Computed values

strontium peroxide (C2/c, #15), biaxially strained by -0.75% in the (001) plane by DFT (PBEsol) -> computed smallest valence-to-conduction band gap at the same k-point 3.234 eV